Calculated properties

| compound | symmetry | system | functional | remark | result |
|---|---|---|---|---|---|
| CoVSi | #216 | - | WC | - | hole conductivity effective mass (directional harmonic mean) 0.673 m_e |
| Al₅AgSe₈ | #216 | -3% biaxial strain in the (001) plane | PBE | doubtful | hole conductivity effective mass (directional harmonic mean) 0.689 m_e |
| GaBNP | #187 | - | r²SCAN+rVV10 | - | hole conductivity effective mass (directional harmonic mean) 0.260 m_e |
| Al6PAs5 | P3m1 | - | LDA | - | hole conductivity effective mass (directional harmonic mean) 0.261 m_e |
| HfGeSi₂O₈ | #156 | at 1.5 GPa | BLYP | - | hole conductivity effective mass (directional harmonic mean) 1.701 m_e |
| ordered GeS₀.₂₅Se₀.₇₅ | #6 | +0.5% uniaxial strain along [010] | PBE | doubtful | hole conductivity effective mass (directional harmonic mean) 0.570 m_e |
| RuLaSr₂O₆ | #148 | - | RPBE | not the ground state | hole conductivity effective mass (directional harmonic mean) 3.954 m_e; max. atomic spin moment ms 1.946 Bohr magnetons |
| AlGaIn₄P₆ | #8 | - | rVV10 | - | hole conductivity effective mass (directional harmonic mean) 0.172 m_e |
| Hg2ZnSe3 | C2 | - | PBE | - | hole conductivity effective mass (directional harmonic mean) 1.059 m_e; G_Hill 9.02 GPa; modulus of elasticity (Hill average) 22.51 GPa; ν_VRH 0.247; polycrystalline P-wave velocity 1.940 km s⁻¹ |
| hexagonal boron nitride | - | - | r²SCAN+rVV10 | doubtful | hole conductivity effective mass (directional harmonic mean) 0.967 m_e |
| ordered Na₀.₅Li₀.₅H | #123 | -2% biaxial strain in the (001) plane | r²SCAN | - | hole conductivity effective mass (directional harmonic mean) 0.702 m_e |
| SnSrO₂ | #11 | - | rev-vdW-DF2 | - | hole conductivity effective mass (directional harmonic mean) 3.147 m_e |
| HfZrTi2O8 | Cm | +1.12% shear strain between [010] and [100] | PBE | doubtful | hole conductivity effective mass (directional harmonic mean) 4.756 m_e |
| Hf2GeSiO8 | I-4m2 | - | PBEsol+U | - | hole conductivity effective mass (directional harmonic mean) 2.507 m_e |
| Ti₅ZrN₄O₆ | #8 | +1% biaxial strain in the (001) plane | PBE | - | hole conductivity effective mass (directional harmonic mean) 0.868 m_e; E_strain 2.432 meV per atom; average in-plane stress (tensile positive) 3.503 GPa |
| BeSnS₂ | #8 | - | PBE+D3(BJ) | - | hole conductivity effective mass (directional harmonic mean) 0.467 m_e; G_Hill 18.52 GPa; modulus of elasticity (Hill average) 45.87 GPa; ν_VRH 0.238; polycrystalline P-wave velocity 3.650 km s⁻¹ |
| ZrLa₂PbO₆ | #14 | - | PBEsol | - | hole conductivity effective mass (directional harmonic mean) 1.645 m_e |
| Al₂LaYO₆ | #14 | - | LAK | - | hole conductivity effective mass (directional harmonic mean) 1.612 m_e |
| SnSi₂ | #44 | +1.12% shear strain between [010] and [001] | PBE | doubtful: the gap is so narrow that the bands may be inverted | hole conductivity effective mass (directional harmonic mean) 0.123 m_e |
| ZnMgSi₂O₆ | #8 | - | PBEsol | doubtful | hole conductivity effective mass (directional harmonic mean) 2.071 m_e |
| ordered Sc₀.₆₂₅Al₀.₃₇₅N | #166 | - | PBEsol | - | hole conductivity effective mass (directional harmonic mean) 0.441 m_e |
| Zn₂Mg₅O₇ | #12 | - | PBE | doubtful | hole conductivity effective mass (directional harmonic mean) 1.117 m_e |
| strontium titanate | #38 | on the lattice of BaTiO3 | WC | - | hole conductivity effective mass (directional harmonic mean) 1.348 m_e |
| Hf₃N₂O₃ | #63 | -0.75% uniaxial strain along [100] | PBEsol | - | hole conductivity effective mass (directional harmonic mean) 0.872 m_e; E_strain 0.579 meV per atom; uniaxial stress (+ tensile, − compressive) -1.773 GPa |